First-principles data

formula  symmetry  functional  formation energy [eV/atom]
ordered Sn0.8Ge0.2SSe  P3m1  PET-OMat-S+D3(BJ) (machine-learned potential)  -0.38